Within LAK on r²SCAN geometries, an In atom (bonded to 5 O at 2.02 to 2.36 Å) in amorphous In-Ga-Zn-O (In:Ga:Zn = 5:1:3) (defect-free, quenched sample 3) (remark: such values missed their lab check, which had only other elements; a learned potential made the glass) is found to have a ¹¹⁵In quadrupole coupling C_Q (eQV_zz/h) of 201 MHz.
An In atom (bonded to 4 O at 2.03 to 2.16 Å) in low-density amorphous structure of InGaZnO4 at 4.75 grams per cubic centimetre (defect-free, quenched sample 1) was studied in r2SCAN meta-GGA (remark: such values missed their lab check, which had only other elements; a learned potential made the glass), where its ¹¹⁵In quadrupole coupling C_Q (eQV_zz/h) equals -360 MHz and its EFG asymmetry parameter η equals 0.57.
An In atom (neighbours O at 2.11, 2.17, 2.23 and 2.30 Å; H at 1.74 Å; nearest metal Zn at 3.05 Å; 1.74 Å from the defect) at an O vacancy holding two H (charge 0; as two H on metals; the missing O was bonded to 3 In; nearest metals In at 2.0 Å, In at 2.3 Å, In at 2.8 Å, Zn at 3.5 Å and Zn at 3.6 Å) in amorphous InZnO_x (In/Zn = 1/5) was studied in LAK on r²SCAN geometries (remark: such values missed their lab check, which had only other elements; a learned potential made the glass), where its ¹¹⁵In quadrupole coupling C_Q (eQV_zz/h) equals -326 MHz and its EFG asymmetry parameter η equals 0.73.
Within LAK on r²SCAN geometries, an In atom (bonded to 6 O; 3.49 Å from the defect) at interstitial H (charge +1; as a hydroxyl; nearest metals In at 2.3 Å, Ga at 2.6 Å, In at 2.6 Å, In at 2.7 Å and Ga at 2.9 Å) in amorphous In-Ga-Zn oxide (In:Ga:Zn = 2:2:1) (remark: such values missed their lab check, which had only other elements; a learned potential made the glass) is found to have a ¹¹⁵In quadrupole coupling C_Q (eQV_zz/h) of 136 MHz.
Within LAK on r²SCAN geometries, an In atom (bonded to 5 O; 3.67 Å from the defect) at an O vacancy holding two H (charge 0; as two H on metals; the missing O was bonded to 2 Ga and 1 Zn; nearest metals Ga at 1.7 Å, Zn at 2.0 Å, Ga at 2.0 Å, Ga at 3.1 Å and In at 3.4 Å) in amorphous In-Ga-Zn oxide (In:Ga:Zn = 1:3:2) (remark: such values missed their lab check, which had only other elements; a learned potential made the glass) is found to have a ¹¹⁵In quadrupole coupling C_Q (eQV_zz/h) of 226 MHz.
Within LAK on r²SCAN geometries, an In atom (bonded to 6 O; to 5 O without the defect; 2.99 Å from the defect) at interstitial H (charge -1; as a hydroxyl; nearest metals In at 2.4 Å, In at 2.6 Å, In at 2.6 Å, In at 2.9 Å and In at 3.0 Å) in amorphous In-Zn oxide (In:Zn = 5:1) (remark: such values missed their lab check, which had only other elements; a learned potential made the glass; it may ionize in a larger cell; metals trap two of the electrons, and in HSE06 such forms are almost never as stable as charge +1; includes a lasting rearrangement of the glass; the sign means little, as η is near 1) is found to have a ¹¹⁵In quadrupole coupling C_Q (eQV_zz/h) of -65 MHz.
An In atom (bonded to 6 O; 2.21 Å from the defect) at an O vacancy (charge +2; the missing O was bonded to 4 In and 1 Ga; nearest metals Ga at 2.2 Å, In at 2.2 Å, In at 2.4 Å, In at 2.5 Å and In at 2.6 Å) in amorphous InGaO_x (In/Ga = 3/1) was studied in r2SCAN meta-GGA (remark: such values missed their lab check, which had only other elements; a learned potential made the glass; includes a lasting rearrangement of the glass), where its ¹¹⁵In quadrupole coupling C_Q (eQV_zz/h) equals -228 MHz and its EFG asymmetry parameter η equals 0.59.
Within LAK on r²SCAN geometries, an In atom (bonded to 5 O; 3.28 Å from the defect) at interstitial H (charge -1; as H on metal; nearest metals Zn at 1.7 Å, Ga at 1.7 Å, Zn at 2.9 Å, Zn at 3.0 Å and In at 3.3 Å) in amorphous In-Ga-Zn-O (In:Ga:Zn = 1:1:2) (remark: such values missed their lab check, which had only other elements; a learned potential made the glass; usually not the lowest form at this charge; includes a lasting rearrangement of the glass) is found to have a ¹¹⁵In quadrupole coupling C_Q (eQV_zz/h) of -94 MHz.
Within LAK on r²SCAN geometries, an In atom (bonded to 5 O; 3.97 Å from the defect) at an O vacancy holding two H (charge +2; as one H on metal and a hydroxyl; the missing O was bonded to 2 In, 1 Ga and 1 Zn; nearest metals In at 2.0 Å, In at 2.2 Å, Ga at 2.2 Å, Zn at 2.9 Å and Ga at 3.4 Å) in amorphous In-Ga-Zn-O (In:Ga:Zn = 3:1:2) (remark: such values missed their lab check, which had only other elements; a learned potential made the glass) is found to have a ¹¹⁵In quadrupole coupling C_Q (eQV_zz/h) of -220 MHz.
Within HSE06 on r²SCAN geometries, an In atom (bonded to 6 O; to 5 O without the defect; 3.47 Å from the defect) at an O vacancy (charge +2; the missing O was bonded to 4 In; nearest metals In at 1.9 Å, In at 2.3 Å, In at 2.6 Å, In at 2.8 Å and In at 3.0 Å) in non-crystalline In2O3 (remark: such values missed their lab check, which had only other elements; a learned potential made the glass) is found to have a ¹¹⁵In quadrupole coupling C_Q (eQV_zz/h) of 334 MHz.
An In atom (bonded to 5 O and 1 H; to 6 O without the defect; 2.25 Å from the defect) at an O vacancy holding one H (charge +1; as H on metal; the missing O was bonded to 4 In; nearest metals In at 1.9 Å, In at 2.3 Å, In at 2.3 Å, In at 2.4 Å and In at 3.8 Å) in amorphous In-Ga-Zn oxide (In:Ga:Zn = 5:1:6) was studied in r2SCAN meta-GGA (remark: such values missed their lab check, which had only other elements; a learned potential made the glass), where its ¹¹⁵In quadrupole coupling C_Q (eQV_zz/h) equals -351 MHz and its EFG asymmetry parameter η equals 0.88.
Within LAK on r²SCAN geometries, an In atom (bonded to 6 O; 3.23 Å from the defect) at an O vacancy holding one H (charge -1; as H on metal; the missing O was bonded to 4 In; nearest metals Ga at 1.7 Å, In at 1.7 Å, In at 1.8 Å, In at 3.2 Å and Zn at 3.6 Å) in amorphous In-Ga-Zn oxide (In:Ga:Zn = 4:1:1) (remark: such values missed their lab check, which had only other elements; a learned potential made the glass; it may ionize in a larger cell; metals trap two of the electrons, and in HSE06 such forms are almost never as stable as charge +1) is found to have a ¹¹⁵In quadrupole coupling C_Q (eQV_zz/h) of -182 MHz.